{"compound": "Hf1 N5 Ti2 Zr2", "space_group": "I4mm, tetragonal", "method": "GGA-PBEsol", "c33 [GPa]": 566.5, "c44 [GPa]": 135.6, "Poisson's ratio from the Hill-averaged bulk and shear moduli": 0.241, "polycrystalline longitudinal sound velocity [km/s]": 7.905, "vt (polycrystal) [km/s]": 4.616, "Debye temperature (elastic) [K]": 688.5}
{"compound": "Hf1 N4 Ti2 Zr1(110) surface", "space_group": "P4mm, tetragonal", "system": "8.8-Å-thick slab", "method": "HSE", "E_vac − EF [eV]": 2.08}
{"compound": "La2FeAlO6", "space_group": "I4/m", "system": "(100) surface, 8.1 Å film", "method": "HSE", "remark": "not the ground state", "magnetization M [μ_B/atom]": 0.50}
{"compound": "pyrite-type PdSe₂", "method": "r²SCAN", "electronic density of states near the Fermi level (within about 0.4 eV) [states/eV per atom]": 0.553}
{"compound": "Ge5 Sn1 Te6", "space_group": "Pm, monoclinic", "system": "neutral vacancy on the Te sublattice (site 3 of 4), 24-atom supercell, referenced to the pure elements", "method": "DFT-LDA", "E_f [eV]": 1.95}
{"compound": "In4 Mg1 Ni2(101̄1) surface", "space_group": "R3̄m, rhombohedral", "system": "3.7-Å-thick slab", "method": "DFT-LDA", "remark": "doubtful: it includes the strain energy of another functional's geometry", "surface formation energy [J/m^2]": 0.97}
{"compound": "Te2 W1", "system": "S substitutional on Te in a sheet, 1 in every 24 substituted", "method": "HISS+SOC", "remark": "doubtful", "conduction band minimum below the vacuum level [eV]": 3.67}
{"compound": "Bi1 Ca2 Mg1 Sb1(010) surface", "space_group": "Cmc2₁, orthorhombic", "system": "8.7-Å-thick slab", "method": "N12-SX", "conduction band minimum below the vacuum level [eV]": 2.33}
{"compound": "Au2 Cu1 Mg3 Y3", "space_group": "P31m, trigonal", "system": "neutral Cu antisite on the Mg site, simulation box of 27 atoms", "method": "GGA-PBEsol", "electronic density of states near the Fermi level (within about 0.4 eV) [states/eV per atom]": 0.768}
{"compound": "Ag3 Ba1 Y2(110) surface", "space_group": "P4/mmm, tetragonal", "system": "5.2-Å-thick slab", "method": "GGA-PBEsol", "E_vac − EF [eV]": 2.80}
{"compound": "Al6 As5 Sb1", "space_group": "Pmm2, orthorhombic", "system": "neutral Al antisite on the Sb site, simulation box of 72 atoms", "method": "r²SCAN+D3(BJ)", "remark": "doubtful: the moment doesn't fit the electron count, so bands are partly filled on this k-mesh", "net spin magnetisation per cell [μB]": 1, "largest atomic spin magnetic moment [μB]": 0.180}
{"compound": "Ca1 Sc1 Se2", "system": "(100) surface slab, ~8 Å slab cut parallel to {110} of the cubic parent structure, with Sr occupying the outermost Ca sites", "method": "HSE", "calculated bandgap energy [eV]": 0.00}
{"compound": "MgHfZrPd", "space_group": "P4mm", "system": "Sc substituting for Hf, 1 in 8", "method": "HSE", "electronic density of states near the Fermi level (within about 0.4 eV) [states/eV per atom]": 0.466}
{"compound": "Ag1 Ga1 Sn2", "space_group": "P4/mmm, tetragonal", "method": "PBEsol+SOC", "electronic density of states near the Fermi level (within about 0.4 eV) [states/eV per atom]": 0.387}
{"compound": "Mg1 O3 Sn2", "space_group": "Pmmn, orthorhombic", "system": "neutral Mg self-interstitial, simulation box of 24 atoms", "method": "LAK", "calculated largest eigenvalue gap in the neighborhood of the Fermi level [eV]": 1.014, "calculated ε(lowest unoccupied) − ε(highest occupied) [eV]": 1.014}
{"compound": "Bi2 Ca1 O4", "space_group": "Fdd2, orthorhombic", "method": "GGA-PBEsol", "conduction-band effective mass [mₑ]": 0.45}
{"compound": "Ru2 Si2 Yb1", "system": "(100) surface slab, ~8 Å thick", "method": "HSEsol", "calculated bandgap energy [eV]": 0.00}
{"compound": "B2 Co2 O5", "space_group": "P1̄, triclinic", "method": "N12", "largest atomic spin magnetic moment [μB]": 2.558}
{"compound": "MgAuBiTe3", "space_group": "P21/m", "method": "SevenNet-0 (machine-learned potential)", "lowest ω_opt(Γ) (< 0 if imaginary) [cm^-1]": 19.89}
{"compound": "HgZn2Se3", "space_group": "Cc", "system": "(010) surface, 12.3 Å film", "method": "r²SCAN", "surface formation energy [J/m^2]": 0.30}
{"compound": "In2 Mo1 O8 Sn1(010) surface", "space_group": "Cmmm, orthorhombic", "system": "10.4-Å-thick slab", "method": "WC", "surface formation energy [J/m^2]": 0.35}
{"compound": "Ni1 S3 Sn1 Ti1", "system": "As substitutional on Sn in a sheet, 1 in every 6 substituted", "method": "r²SCAN", "remark": "doubtful", "E_vac − EF [eV]": 4.66}
{"compound": "Au2 Ca2 P1 Sb1", "space_group": "P3m1, trigonal", "system": "Bi substitutional on Sb, 1 in every 9 substituted", "method": "r²SCAN", "remark": "doubtful", "electronic density of states near the Fermi level (within about 0.4 eV) [states/eV per atom]": 0.213}
{"compound": "RaAg2SnS4", "space_group": "I222", "system": "neutral Sn vacancy, 32-atom cell, from the pure elements", "method": "OFR2", "remark": "doubtful: it includes the strain energy of another functional's geometry", "E_f [eV]": 5.28}